DFT results

At the r2SCAN level, KCm2F8 in C2/m, No. 12 shows a SOC-corrected formation energy of -3.768 eV per atom and a DOS(EF) (with SOC) of 0.75 per eV per atom. According to r2SCAN+rVV10, CePuBr6 in C2/m, No. 12 has a hole effective density of states (Nv) at 300 K of 2.9e+21 cm⁻³, an E(VB) − E(VB−1) in the spin channel of the valence-band maximum of 0.33 eV and a magnitude of the VBM offset between spin channels of 1.93 eV. At the r2SCAN+U+rVV10 level, KPbFe2Cl8 in P1, No. 1 shows an average volume per atom of 27.8 Å³ per atom. According to r2SCAN+rVV10, C13H4BF10NO2S in P-1 has an electric field gradient (EFG) Vzz at boron nuclei of 3.71 ×10²¹ V/m², a boron electric field gradient (EFG) asymmetry parameter of 0.08, an unsigned quadrupole coupling constant (QCC) of B of 3.64 MHz, a position of the highest-frequency peak in the boron NQR spectrum of 1.82 MHz, an electric field gradient (EFG) Vzz at nitrogen nuclei of -5.58 ×10²¹ V/m² and a nitrogen electric field gradient (EFG) asymmetry parameter of 0.93. According to HSE06, Eu2ZnVO2Se2 in P3m1, No. 156 has a calculated bandgap of 0.99 eV. At the r2SCAN+U level, AcCoRhO6 in P312 shows a 3d orbital population per Co atom (occupied states) of 7.1, an occupied Co 3d band center relative to the valence band maximum of -2.48 eV, a 4d orbital population per Rh atom (occupied states) of 6.5, an occupied Rh 4d band center relative to the valence band maximum of -4.57 eV, a 6d orbital population per Ac atom (occupied states) of 0.9 and an occupied Ac 6d band center relative to the valence band maximum of -3.48 eV. According to r2SCAN+rVV10, C15H14Cl2CuN6O2 in P-1, No. 2 has a 2p orbital population per N atom (occupied states) of 3.0, an occupied N 2p band center relative to the valence band maximum of -5.45 eV, a 1s orbital population per H atom (occupied states) of 0.7, an occupied H 1s band center relative to the valence band maximum of -5.84 eV, a 3p orbital population per Cl atom (occupied states) of 5.6 and an occupied Cl 3p band center relative to the valence band maximum of -1.86 eV. According to r2SCAN, Ba2ZnGa2 in C2/m, No. 12 has a mean Ba Bader volume of 30.6 Å^3, a mean Zn Bader volume of 23.6 Å^3 and a mean Ga Bader volume of 31.3 Å^3.